We ran r²SCAN on a neutral tin vacancy defect in SnGe14C (space group P3m1, No. 156) (64-site supercell, all Δμ = 0 relative to the elemental phases) (remark: doubtful) and found that its formation energy is 1.64 eV.

When MnCa2I6 (space group R-3, No. 148) is calculated with rVV10 (remark: without LO-TO splitting), the highest zone-center phonon is 195 cm⁻¹.

We ran r²SCAN on nickel at the zinc position in ZnTi2N MAX phase (1-in-8 replacement) and found that its substitution energy is 0.63 eV.

When a neutral Te vacancy (next to 3 Hf) in HfPtTe4 (space group P-3m1) (24-atom cell, from the pure elements) is calculated with HSE06 (remark: doubtful: it includes the strain energy of another functional's geometry), the formation energy is 3.22 eV.